Q: What does HSE06 at r2SCAN's lattice give for N on O's site next to a vacancy of Ga in beta-Ga2O3 (C2/m) (charge +3, at a 4-fold site of Ga and a 3-fold site of O, C1 but nearly Cs symmetry) (remark: the defect's name may not fit its relaxed structure)?
A: The average N–O bond length over 3 bonds to the defect N is 1.322 Å.

Task: estimate the r2SCAN result for a N interstitial adjacent to substitutional Zr on the Hf site in m-hafnium dioxide (charge state +3, C1 symmetry) (remark: the structure may be metastable in r2SCAN).
Answer: average N–O bond length (3 bonds of the defect N, 96-site supercell, single k-point) 1.423 Å and total magnetic moment (spin contribution) 0 Bohr magnetons